Computed values

- Ru on the Si site at the (101) twin boundary in MnP-type NiSi, solute concentration at the boundary of 1 atom/1.01 nm²: DFT-PBEsol (remark: not checked against measurements; may depend strongly on the coverage; the fracture surfaces are metastable) Rice-Wang change in work of separation per solute atom, solute left in its as-cleaved position (negative if embrittling) 0.33 eV
- amorphous Sc2O3, one N2 molecule, at one cell's bottleneck, in a ring of 5 Sc and 5 O atoms, centred 1.62 Å from the nearest atom of the undisturbed glass, closest contact N to O 2.15 Å: r2SCAN+rVV10 (remark: not checked against measurements; a learned potential made the glass; bonds of the glass change; for the intact gas, which may also react with the glass; the gas is partly an ion, which semilocal DFT favours; a lower path may be missing) bottleneck energy of the easiest permeation path through the glass, relative to the permeant in vacuum 4.12 eV, bottleneck energy of the easiest diffusion path through the glass, relative to the most stable site 3.07 eV, ZPVE contribution to the permeation energy barrier 0.07 eV
- reaction 2 MoOCl4(g) + B2H6(g) → Mo(s) + MoO2Cl2(g) + 2 BCl3(g) + 3 H2(g): rev-vdW-DF2 (remark: this method missed its lab check, putting depositions too far uphill) ΔE_elec of reaction -1.70 eV, Gibbs free energy of reaction at 200 °C and 1 bar partial pressure of each gas -3.84 eV, Gibbs free energy of reaction at 300 °C and 1 bar partial pressure of each gas -4.20 eV, Gibbs free energy of reaction at 400 °C and 1 bar partial pressure of each gas -4.57 eV
- non-crystalline SiC hydrogenated to 42 at.% H (cell formula Si40C44H60), reaction Si-C + HBr → Si-Br + H-C of one molecule with one Si-C bond, at one 1.9 Å bond picked for a low transition state, with the attacked Si bonded to 4 C, and the leaving C to 4 Si at angles of 84°, 104° and 136° to the bond, in the product: r2SCAN+rVV10 (remark: the glass is a bond-switching model) Bader effective charge of the Si being attacked 2.66 e, Bader charge of the leaving carbon -2.09 e, partial charge (Bader) on the molecule's Br -0.65 e, QTAIM charge of the transferred H atom 0.00 e
- Si-Si scission of SiH(NH2)2-SiH3 by HF, aqueous phase, Si-rich SiN_x cluster model, explicit solvation by 3 further H2O, 1 mol dm⁻³ etchant, by an associative mechanism: ωB97M-V/C-PCM//B3LYP-D4 (remark: this method missed its lab check) Gibbs energy of the fourth transition state relative to the separated reactants (Si-Si breaks, 25 °C) -20.0 kJ/mol, Gibbs energy of I4 with respect to the separated reactants at 25 °C, broken-bond species with a new group on the centre -46.4 kJ mol⁻¹, relative Gibbs energy of TS5 (H transfer, 25 °C, separated reactants = 0) -41.1 kJ mol⁻¹, free energy of the product complex with respect to the isolated reactants at 25 °C -170.9 kJ mol⁻¹
- interstitial hydrogen in amorphous tin zinc oxide (Sn:Zn = 1:2), site-averaged: HSE06 + transition-state theory with r2SCAN prefactors (remark: a learned potential made the glass; not checked against measurements; leaves out hops that are too fast for the theory, which lowers the mean) log10 proton hopping rate [s⁻¹], lowest-Ea jump to a neighboring O, charge +1, 100 °C 5.6, log10 proton hopping rate [s⁻¹], lowest-Ea jump to a neighboring O, charge +1, 250 °C 7.8, log10 proton hopping rate [s⁻¹], lowest-Ea jump to a neighboring O, charge +1, 400 °C 8.8
- Ti substituting for W at the (112)[1-10] symmetric tilt grain boundary in C11b WSi2, substituting on the most compressed W site, one solute atom per 0.82 nm²: DFT-r2SCAN (remark: not checked against measurements) E_seg relative to a substitutional site in bulk WSi2 (negative if bound) -0.03 eV
- wurtzite AlN with Sr on 4.17% of the cation sites and Si on 4.17% of the cation sites, stress-free, one quasi-random Al44Sr2Si2N48 cell, uniform polarization reversal through the layered hexagonal structure: r2SCAN+rVV10 average displacement of the anions with respect to the cations 1.189 Å, path-averaged effective charge of an anion -2.97 e